DFT results

formula  symmetry  case  functional  remark  substitution energy [eV]
ordered Hf0.75Zr0.25O2  No. 25  In replacing Hf (site 1 of 2), 1 in every 6 substituted  r2SCAN meta-GGA  doubtful: it includes the strain energy of another functional's geometry  8.33
Ga3AlAs4  P3m1  Sn substituting for Al, 1 in 4  MACE-MPA-0 (machine-learned potential)  -  1.03
HfSSe  No. 156  Te replacing S (site 3 of 3), 1 in every 12 substituted  PBE+D3(BJ)  -  1.43
3C-gallium(III) phosphide  -  As replacing P, 1 in every 16 substituted  PET-MAD-S 1.6 (machine-learned potential)  -  0.22
Sb2SiZn  No. 160  Ga replacing Zn, 1 in every 7 substituted  PBE+D3(BJ)  -  -0.15
SnGe7  P3m1  Bi substituting for Sn, 1 in 4  DFT (PBE)  doubtful: it includes the strain energy of another functional's geometry  0.76
CuPt-ordered Ga0.5Al0.5As  No. 160  Si replacing Al, 1 in every 7 substituted  DFT (PBEsol)  doubtful  1.67
Co3NiSi8  No. 221  Al replacing Si, 1 in every 16 substituted  revPBE  doubtful: it includes the strain energy of another functional's geometry  -0.03